Calculated properties

HSE06 run on B-doped wurtzite AlN with B on 25% of cation sites, fully relaxed, single Al36B12N48 SQS finished: longitudinal sound speed along c at open circuit = 11.25 km/s
r²SCAN+rVV10 run on a free-standing (10-10) film of 6 cation layers cut from wurtzite (P63mc) ZnO, 2×1 cell, with 1 H2O taken up on each face per 34 Å² cell (remark: not checked against measurements) finished: mean bond length of O bound to 3 cations (at the surface) = 1.89 Å, mean Bader charge of O bound to 3 cations (at the surface) = -1.23 e, mean bond length of O bound to 4 cations (at the surface) = 1.97 Å, mean Bader charge of O bound to 4 cations (at the surface) = -1.26 e, mean bond length of OH bound to 1 cation (at the surface) = 1.89 Å, mean Bader charge of OH bound to 1 cation (at the surface) = -0.67 e
PBEsol on r²SCAN geometries run on amorphous Al2O3 layer contacted on both sides by Mo(110), model's only Mo atom bonded to ten Mo, one Al and one O in the electrode in a stack (remark: atoms' shifts narrowly missed their lab check; one small model of the interface; the stack has a lower, rebuilt form) finished: initial-state Mo 3d binding-energy shift (relative to the mean line inside the electrode) = 0.01 eV
DD-RSH-CAM run on wurtzite gallium nitride, Cu interstitial defect finished: distance from the Cu atom to its nearest neighbour, N (charge +2) = 1.97 Å, distance from the Cu atom to its nearest neighbour, N (charge +1) = 2.00 Å
r2SCAN run on diffusion of the Ni self-interstitial along the Σ3 (111)[1-10] symmetric tilt grain boundary in fluorite NiSi2 (remark: not checked against measurements; a path might leave an antisite behind) finished: migration barrier in the easiest direction minus the bulk's = -0.98 eV, migration barrier in the easiest direction minus the bulk's, plus the segregation energy = -2.50 eV
rev-vdW-DF2 run on SiOCH(CH2N(CH3)2)(CH3) on Ni(111) (remark: this method missed its lab check) finished: formation energy (against CH4(g), NH3(g), H2O(g), SiH4(g) and H2(g)) = 1.82 eV
HISS run on chlorine incorporated in place of oxygen in an amorphous In-Ga-O network (In-to-Ga ratio of 1 to 1), at an O site with original bond lengths of 1.84 and 1.84 Å (Ga–O) and 2.18 Å (In–O), E_F at the CBM, relative to ½Cl2 and ½O2 (remark: a learned potential made the glass; not checked against measurements; one site in one model; the ion has left its site, so it's more like an interstitial near a neutral vacancy) finished: formation energy (charge -1) = 3.32 eV
PBEsol run on clean Si(111)-2×2 with adatoms, band of the antisymmetric deformation of SiH3 bonded to Si (2 modes per cell) at the reacting site after the step Si2H6(g) → Si2H5* + H* (at an adatom and the nearest rest atom (bare Si and bare Si)), in-plane cell area of 1.5 nm² (remark: not checked against measurements; the product may have lower forms; rough, from few k-points) finished: infrared intensity (per cell, summed over both in-plane directions) = 81 km/mol
scalar-relativistic r²SCAN run on single gas-phase pair of neutral Hf and Ta atoms, lowest-lying state found, measured from the free-atom dissociation limit (remark: not checked against measurements; lacks spin-orbit coupling, which matters here) finished: interaction energy (1.8 Å apart) = 1.123 eV, interaction energy (2 Å apart) = -1.870 eV, interaction energy (2.2 Å apart) = -3.039 eV
scalar-relativistic PBE0 run on an isolated pair of neutral Be and Kr atoms, lowest electronic state found, relative to the separate atoms (remark: not checked against measurements) finished: interaction energy (0.1 Å apart) = 10006.9 eV, interaction energy (0.125 Å apart) = 6930.1 eV, interaction energy (0.15 Å apart) = 5009.6 eV, interaction energy (0.2 Å apart) = 2873.4 eV, interaction energy (0.25 Å apart) = 1824.9 eV, interaction energy (0.3 Å apart) = 1253.4 eV
RPBE ΔSCF on r²SCAN+rVV10 geometries run on Ir(111)-(2×2) with 0.25 ML of O in fcc sites, surface O atom (bonded to Ir, and to Si of the adsorbate; 0.8 Å above the adsorbate-free surface's top heavy atom) beside reacted Si(OEt)4 (split into C6H15O3Si (on Ir and O) and C2H5O (on Ir)), surface coverage 0.98 nm⁻² (remark: its lab check passed, but had no case like this; other products may be lower) finished: core-level O 1s binding energy (from the Fermi level, calibrated to one measured line) = 529.50 eV
ωB97M-V//r²SCAN+rVV10 run on SiCl4 adsorbed on amorphous Ta2O5 with 4.7 OH per nm², coverage 0.79 per nm², intact (remark: not checked against measurements; one small patch, and a learned potential made the glass; the surface is metastable, as it has a lower form; at best metastable, as a reacted form is lower in r2SCAN+rVV10) finished: adsorption energy (negative if bound) = -0.71 eV
PBE0-D3(BJ)//ωB97X-D3(BJ) run on the gas-phase ion-pair formation e⁻ + Rh(Me-amd)(CO) → Rh(Me-amd)⁻ + CO⁺ + e⁻, Me-amd: N,N'-dimethylacetamidinato (remark: not checked against measurements; a ground state's spin is unsure) finished: thermochemical threshold energy at 0 K = 16.10 eV
ωB97X-D3(BJ) run on reactant-complex minimum on the gas-phase potential energy surface for the oxidative addition Rh(CH2CHCH2)(CO) + CH3CH2I → Rh(CH2CHCH2)(C2H5)I(CO), spin-zero state finished: entropy at 298 K and 1 bar relative to the separated reactants = -170.9 J/(mol K), total Hirshfeld charge on the first reactant's atoms = -0.19 e
r²SCAN+rVV10//rev-vdW-DF2 run on nickel monosilicide (NiSi) (space group #62), (201) surface, outer planes as cut: Si/Si/Ni/Si at depths of 0.0/0.3/0.6/0.8 Å, axes: 5.2 × 3.4 × 5.6 Å (remark: not checked against measurements) finished: surface energy (at mid-range chemical potentials) = 2.43 J/m2
RPBE ΔSCF on r²SCAN+rVV10 geometries run on clean RuAl(110) slab, surface Ru atom (bonded to H, 6 Al and 4 Ru; level with the adsorbate-free surface's top heavy atom) beside intact adsorbed HfCp(NMe2)3, surface coverage 1.00 nm⁻² (remark: its lab check passed, but had no case like this; partly dissociated, with a bond stretched by over 18%; its calibration, in a metal, may not carry over; at best metastable, as a reacted form is lower) finished: core-level Ru 3d5/2 binding energy (from the Fermi level, calibrated to one measured line) = 278.55 eV